Computed values

elemental silver (#225), Cu-In pair (Cu on Ag's site and In on Ag's site), 108-site cell, d_pair = 4.13 Å, site-to-site distance 4.11 Å, 4 host neighbors in common; r2SCAN meta-GGA; shortest In-Ag interatomic distance: 2.92 Å; displacement of In from the ideal lattice site: 0.00 Å